Simulation summary

- GaAlS3 in Cmc21, neutral S vacancy (next to 3 Al and 1 Ga), 30-atom cell: v2-sregTM calculated maximum gap around the Fermi energy 2.376 eV, calculated occupied-unoccupied gap 2.376 eV
- Hf2ZrCo3 in P4/mmm, Ni substituting for Co (14-fold site), 1 in 12: r²SCAN lattice parameter along the a axis 3.174 Å, length of lattice vector c 9.591 Å, average nearest-neighbor distance at the 14-coordinate dopant site 2.948 Å, relative change in volume per atom -0.058 %
- RuIn2 in P4/mmm, neutral In interstitial, 24-atom cell, In-rich: MACE-MPA-0 (machine-learned potential) formation energy E_f 1.31 eV
- Nb3MoCo3 in P6mm: r²SCAN ρ 9.299 g/cm³, ⟨d_NN⟩ 2.512 Å, lattice parameter along the a axis 4.862 Å, length of lattice vector c 4.811 Å, avg. distance from Mo to its 14 NNs 2.809 Å, avg. distance from Nb to its 14 NNs 2.863 Å
- Mn4FeNi5 in C2/m, (100) surface, 11.5 Å film: r²SCAN surface formation energy 2.03 J m-2
- hafnium trisulfide (HfS3) in P21/m, No. 11, lithium replacing hafnium, 1 in 8: DD-r²SCANH calculated maximum gap around the Fermi energy 0.756 eV, calculated occupied-unoccupied gap 0.408 eV, net spin magnetisation per cell 1 μ_B, maximum spin magnetic moment on a single atom 0.247 μ_B; vs experiment: undoped HfS3 (ZrSe3 type, P21/m): optical gap = 2.8 eV (optical absorption)
- ordered PbS0.9Se0.1 in C2/m, No. 12, neutral sulfur vacancy (site 1 of 5), 40-atom cell: r²SCAN+SOC calculated occupied-unoccupied gap 0.000 eV
- Nb3Be2 in P4/mbm, No. 127, molybdenum replacing niobium (12-fold site), 1 in 18: MACE-MPA-0 (machine-learned potential) energy of substitution -0.19 eV
- CuPbF4(010) slab in C2/m, No. 12, 8.6 Å film: LDA+U maximum spin magnetic moment on a single atom 0.738 μ_B
- Nb2Ti2CN3 in P4/mmm, No. 123, neutral antisite niobium on the titanium sublattice (next to 6 N), 32-atom cell: r²SCAN mean outward relaxation of the nearest neighbours around the defect 0.053 Å, largest atomic shift in the host crystal 0.055 Å
- In5Sb2PS3 in Pmm2, No. 25: LDA (remark: doubtful: it includes the strain energy of another functional's geometry) enthalpy of mixing ΔH_mix from the Pmm2 end members In5Sb3S3 and In5P3S3 16.92 meV/atom
- WSTe in R3m, No. 160: PET-MAD-S 1.6+D3(BJ) (machine-learned potential) mean atomic volume 21.4 Å³ per atom
- zinc gallium selenide (ZnGa2Se4) in P-42m, No. 111: WC calculated maximum gap around the Fermi energy 1.117 eV, calculated occupied-unoccupied gap 1.117 eV; vs experiment: ZnGa2Se4 (phase not stated): band gap = 2.2 eV (298 K, approximate)
- PdNb2Zr2(101) slab in I4/mmm, No. 139, 6.5 Å film: MACE-MPA-0 (machine-learned potential) surface formation energy 1.97 J m-2
- Ir8FeMnTa6 in Immm, No. 71: OFR2 (remark: doubtful: it includes the strain energy of another functional's geometry) enthalpy of formation -0.55 eV per atom
- AlGa3BAs5(100) slab in Imm2, No. 44, 5.8 Å film: r²SCAN work function Φ 5.13 eV